We ran GGA-PBEsol on Li4Cl3Br (space group C2/m) and found that its formation energy from the elements is -1.82 eV atom⁻¹. When MgGeO2 (space group #6) is calculated with MS2 (remark: doubtful: it includes the strain energy of another functional's geometry), the formation energy from the elements is -1.74 eV atom⁻¹. We ran r2SCAN meta-GGA on LaYZr2O7 (space group #74) and found that its formation energy from the elements is -3.85 eV atom⁻¹. We ran GGA-PBEsol on a sheet of In5GaTe5Se and found that its formation energy from the elements is -0.28 eV atom⁻¹. We ran PBE+rVV10L on ordered Ga1.5Al0.5O3 (space group #146) (remark: doubtful: it includes the strain energy of another functional's geometry) and found that its formation energy from the elements is -2.20 eV atom⁻¹. We ran rev-vdW-DF2 on TaW3Se8 (space group Pmm2) and found that its formation energy from the elements is -0.59 eV atom⁻¹. We ran MACE-MPA-0+D3(BJ) (machine-learned potential) on zinc silicon nitride (space group #156) and found that its formation energy from the elements is -0.64 eV atom⁻¹. We ran PBE+D3 on MgZn5O6 (space group #8) (remark: doubtful: it includes the strain energy of another functional's geometry) and found that its formation energy from the elements is -1.65 eV atom⁻¹. We ran LAK on Sc2Hf2CuAg3 (space group I4mm) (remark: doubtful: it includes the strain energy of another functional's geometry) and found that its formation energy from the elements is 0.10 eV atom⁻¹. We ran MACE-MPA-0+D3(BJ) (machine-learned potential) on thortveitite-type dizinc pyrophosphate and found that its formation energy from the elements is -2.17 eV atom⁻¹. Experimentally, Zn2P2O7 (C2/c) has a formation enthalpy of -600 kcal/mol (single crystal, 298.15 K). When In3YN4 (space group P21/m) is calculated with PET-OMat-S (machine-learned potential), the formation energy from the elements is -0.27 eV atom⁻¹. We ran r2SCAN meta-GGA on 2H-tungsten(IV) telluride (remark: doubtful: it includes the strain energy of another functional's geometry) and found that its formation energy from the elements is -0.10 eV atom⁻¹. In the lab, WTe2 (Pmn21) shows a formation enthalpy of -0.131 eV/atom (single crystal, 298.15 K, fluorine combustion calorimetry). We ran PBE+D3(BJ) on ordered In0.2Ga0.8Sb (space group #160) (remark: doubtful: it includes the strain energy of another functional's geometry) and found that its formation energy from the elements is -0.09 eV atom⁻¹. We ran GGA-PBE on Cd3In2GeO8 (space group Cm) (remark: doubtful: it includes the strain energy of another functional's geometry) and found that its formation energy from the elements is -1.28 eV atom⁻¹. We ran PBE+rVV10L on Ta2RuCo (space group P4/mmm) (remark: not the ground state; doubtful: it includes the strain energy of another functional's geometry) and found that its formation energy from the elements is -0.20 eV atom⁻¹. We ran GGA-PBEsol on KYCdAs2 (space group #36) and found that its formation energy from the elements is -0.71 eV atom⁻¹.